{"formula": "Mg6ZrO8", "sg": "Fm-3m, no. 225", "case": "hole-type charge carriers", "xc": "HSE06 + SOC", "absolute Seebeck coefficient S(T = 300 K) at doping level N = 1e+18 cm⁻³ [uV/K]": 802, "absolute Seebeck coefficient S(T = 300 K) at doping level N = 1e+19 cm⁻³ [uV/K]": 603, "absolute Seebeck coefficient S(T = 300 K) at doping level N = 1e+20 cm⁻³ [uV/K]": 405, "absolute Seebeck coefficient S(T = 300 K) at doping level N = 1e+21 cm⁻³ [uV/K]": 206}
{"formula": "fluorite-type mercuric fluoride", "case": "hole-type charge carriers", "xc": "r2SCAN + SOC", "remark": "The undoped crystal's own electrons and holes change the coefficient by 10 μV/K or more up to 10¹⁸ per cm³ at 900 K, and the second set's often at heavier doping and lower temperature too. Those values hang on the gap, and on giving electrons and holes the same relaxation time. r2SCAN usually makes a gap too narrow. HSE06 gives these bands a gap of 2.48 eV", "absolute Seebeck coefficient S(T = 300 K) at doping level N = 1e+18 cm⁻³ [uV/K]": 606, "absolute Seebeck coefficient S(T = 300 K) at doping level N = 1e+19 cm⁻³ [uV/K]": 409, "absolute Seebeck coefficient S(T = 300 K) at doping level N = 1e+20 cm⁻³ [uV/K]": 221, "absolute Seebeck coefficient S(T = 300 K) at doping level N = 1e+21 cm⁻³ [uV/K]": 111}